Calculated properties

We ran PET-OMat-S (machine-learned potential) on TaCo3 in Pm-3m (on the lattice of FeCo3) and found that its polycrystalline shear modulus in the Voigt-Reuss-Hill approximation is 164.2 GPa, its VRH Young's modulus is 426.1 GPa, its C11 is 489.9 GPa, its C12 is 280.9 GPa, its C44 is 222.3 GPa and its ν_VRH is 0.297.
When RhTe (rhodium monotelluride) in P63mc is calculated with PET-OMAD-S (machine-learned potential), the polycrystalline shear modulus in the Voigt-Reuss-Hill approximation is 7.84 GPa, the VRH Young's modulus is 22.74 GPa and the ΔE relative to P63/mmc is 283.9 meV atom⁻¹.
When LuAl3C3 in P63/mmc (on the lattice of ScAl3C3) is calculated with PET-MAD-S 1.6 (machine-learned potential), the polycrystalline shear modulus in the Voigt-Reuss-Hill approximation is 151.4 GPa, the VRH Young's modulus is 353.3 GPa, the C11 is 375.5 GPa, the C12 is 90.94 GPa, the C13 is 77.06 GPa and the C33 is 351.4 GPa.
When Cd4Se3Te in Pmm2 is calculated with r²SCAN, the polycrystalline shear modulus in the Voigt-Reuss-Hill approximation is 14.98 GPa, the VRH Young's modulus is 40.75 GPa, the ν_VRH is 0.360, the aggregate compressional wave velocity V_P is 3.515 km/s and the polycrystalline shear wave velocity is 1.643 km/s.
When Li2HfWO6 in R3 is calculated with SevenNet-0 (machine-learned potential), the polycrystalline shear modulus in the Voigt-Reuss-Hill approximation is 74.21 GPa, the VRH Young's modulus is 184.6 GPa, the C11 is 207.1 GPa, the C12 is 53.25 GPa, the C13 is 86.38 GPa and the C33 is 220.2 GPa.
When HgSrN in P42/mmc is calculated with PET-MAD-S 1.6 (machine-learned potential), the polycrystalline shear modulus in the Voigt-Reuss-Hill approximation is 26.82 GPa, the VRH Young's modulus is 69.66 GPa, the C11 is 131.0 GPa, the C12 is 50.98 GPa, the C13 is 25.26 GPa and the C33 is 79.36 GPa.
We ran MACE-MPA-0 (machine-learned potential) on NaAg4Br5 in C2/m and found that its polycrystalline shear modulus in the Voigt-Reuss-Hill approximation is 8.79 GPa and its VRH Young's modulus is 24.29 GPa.
When ScGaN2 in P4/mmm (on the lattice of ScAlN2) is calculated with DFT-LDA, the polycrystalline shear modulus in the Voigt-Reuss-Hill approximation is 176.9 GPa, the VRH Young's modulus is 438.2 GPa, the C11 is 536.1 GPa, the C12 is 140.0 GPa, the C13 is 165.2 GPa and the C33 is 502.6 GPa.
Experimentally, C (diamond, Fd-3m) has a shear modulus of 535.7 GPa (isotropic polycrystal average), a Young's modulus of 1000 GPa (298 K), a Poisson's ratio of 0.069 (polycrystal, CVD) and a Knoop hardness of 7000 kgf/mm² (298 K). We ran r²SCAN on C (carbon) in R-3 and found that its polycrystalline shear modulus in the Voigt-Reuss-Hill approximation is 498.2 GPa, its VRH Young's modulus is 1037 GPa, its ΔE relative to P63/mmc is 850.7 meV atom⁻¹, its ν_VRH is 0.041 and its empirically estimated Vickers hardness is 75.23 GPa.
We ran MACE-MPA-0 (machine-learned potential) on LaO in Fm-3m and found that its polycrystalline shear modulus in the Voigt-Reuss-Hill approximation is 64.54 GPa, its VRH Young's modulus is 171.0 GPa, its C11 is 269.3 GPa, its C12 is 109.9 GPa, its C44 is 56.02 GPa and its ν_VRH is 0.325.
When In4AsP3 in P-43m is calculated with RPBE, the polycrystalline shear modulus in the Voigt-Reuss-Hill approximation is 29.24 GPa, the VRH Young's modulus is 74.08 GPa, the C11 is 79.54 GPa, the C12 is 39.63 GPa and the C44 is 37.78 GPa.
We ran GGA-PBEsol on Sr2ScMnO5F in Pmmm (remark: not the ground state) and found that its polycrystalline shear modulus in the Voigt-Reuss-Hill approximation is 91.07 GPa, its VRH Young's modulus is 226.4 GPa, its maximum spin magnetic moment on a single atom is 2.336 μ_B, its ν_VRH is 0.243, its aggregate compressional wave velocity V_P is 7.243 km/s and its polycrystalline shear wave velocity is 4.221 km/s.